Computed values

Crystal; Symmetry; Method; D_calc [g/cm^3]; Formation energy ΔEcp relative to the most competing phases [meV/atom]; Cohesive energy per atom [eV/atom]; Density of states at the Fermi level [per eV per atom]
IrInO; P-3; r²SCAN; 11.99; 248; 4.95; 0.27